Simulation summary

With r²SCAN, we obtain for a slab cut parallel to the (010) plane of VMo$_2$ (about 11 Å thick ({110} on the underlying cubic axes), with Cr for the outermost V) an electron work function of 4.5 eV.

Calculations on a (1 1 0) slab of VRuCoGa in No. 99 (8.4 Å film) with GGA-PBEsol yield an electron work function of 4.8 eV.

Calculations on a (11$\bar{2}$0) slab of Ti$_4$GaC$_2$S in No. 187 (7.8 Å film) with r²SCAN yield an electron work function of 3.3 eV.

With GGA-PBEsol, we obtain for the (111) surface of Rh3Ga in Pm-3m (6.6 Å film) an electron work function of 5.0 eV.

Calculations on a (1 1 0) slab of Y$_5$AuCu$_4$ in No. 123 (9.8 Å film) with HSEsol yield an electron work function of 3.3 eV.

Calculations on a (0 0 1) slab of Al$_5$Se$_8$ in No. 216 (15.6 Å film) with r²SCAN yield an electron work function of 5.8 eV.

With r²SCAN, we obtain for a (11$\bar{2}$0) slab of SrRhZnIn in No. 160 (8.8 Å film) an electron work function of 3.4 eV.

Calculations on a slab cut parallel to the (100) plane of BaCuGe$_3$ (about 9 Å thick (on the ordered crystal's own axes), with Pt for the outermost Cu) with HSE12+SOC (remark: doubtful: this k-mesh is coarse for a metal) yield an electron work function of 3.9 eV.

Calculations on a (10$\bar{1}$1) slab of Ta$_5$Nb$_2$Ni$_6$ in No. 166 (12.5 Å film) with HISS yield an electron work function of 4.3 eV.

Calculations on a slab cut parallel to the (010) plane of Hf$_2$ZrIn$_3$ (about 13 Å thick ({110} on the underlying tetragonal axes), with Cd for the outermost In) with r²SCAN yield an electron work function of 4.0 eV.

Calculations on the (010) surface of V3W3Mo2 in Immm (8.7 Å film) with HSE yield an electron work function of 4.8 eV.

With HSE, we obtain for the (10-10) surface of La3Pt2CuIn3 in P-62m (6.7 Å film) an electron work function of 2.6 eV.

With HSE12s, we obtain for a (1 1 0) slab of IrNiCu$_2$ in No. 99 (5.5 Å film) an electron work function of 4.6 eV.

Calculations on a (0 1 0) slab of ScZrGa$_4$ in No. 44 (6.6 Å film) with HSE12 yield an electron work function of 4.3 eV.

With r2SCAN+SOC, we obtain for a (0 1 0) slab of NbW$_2$ in No. 65 (13.5 Å film) an electron work function of 4.6 eV.

Calculations on a (10$\bar{1}$1) slab of BaZn$_2$Bi$_2$ in No. 164 (7.2 Å film) with GGA-PBEsol yield an electron work function of 3.8 eV.

Calculations on the (100) surface of ZrCoSi in Pnma (16.0 Å film) with v2-sregTM yield an electron work function of 4.8 eV.

With LDA, we obtain for the (100) surface of BaCuBiAs in P4/nmm (8.7 Å film) an electron work function of 3.9 eV.

With N12, we obtain for a (0 1 0) slab of WMoGe$_2$Si$_2$ in No. 38 (9.2 Å film) an electron work function of 4.1 eV.

Calculations on a (1 1 0) slab of SnPtGe in No. 216 (11.0 Å film) with r2SCAN+SOC yield an electron work function of 4.7 eV.

Calculations on a (1 0 0) slab of Sc$_3$Mo$_4$ in No. 139 (7.9 Å film) with GGA-PBEsol yield an electron work function of 3.6 eV.

With GGA-PBEsol, we obtain for the (001) surface of V3Ru in Cmcm (6.3 Å film) an electron work function of 4.8 eV.

Calculations on a (10$\bar{1}$0) slab of Y$_3$RhGa$_3$Si$_2$ in No. 189 (17.7 Å film) with r²SCAN yield an electron work function of 3.1 eV.

Calculations on the (10-10) surface of ZrTa2 in P63/mmc (14.4 Å film) with LDA yield an electron work function of 3.5 eV.

With r²SCAN, we obtain for a slab cut parallel to the (001) plane of TiTaSn (about 7 Å thick, with Pb for the outermost Sn) an electron work function of 3.9 eV.

With HSE, we obtain for a (0 1 0) slab of PtAu$_5$ in No. 65 (17.9 Å film) (remark: doubtful: the k-mesh, or the interpolation on it, may be too coarse) an electron work function of 5.0 eV.

With r²SCAN, we obtain for a (1 1 0) slab of Ti$_3$TaRu$_4$ in No. 123 (8.7 Å film) an electron work function of 4.6 eV.

With LDA, we obtain for a slab cut parallel to the (001) plane of CeTeCl (about 8 Å thick) (remark: doubtful) an electron work function of 4.9 eV.

Calculations on a (1 0 0) slab of In$_4$SbTe$_3$ in No. 139 (6.1 Å film) with SOGGA yield an electron work function of 4.5 eV.

Calculations on a (0 1 0) slab of HfAu$_5$ in No. 65 (18.1 Å film) with HISS yield an electron work function of 5.0 eV.

With GGA-PBEsol, we obtain for a slab cut parallel to the (11$\bar{2}$0) plane of BaLa$_3$ (about 11 Å thick, with Ca for the outermost Ba) an electron work function of 2.9 eV.

With r²SCAN, we obtain for a (1 0 0) slab of Pt$_4$CuGa in No. 12 (11.0 Å film) an electron work function of 5.6 eV.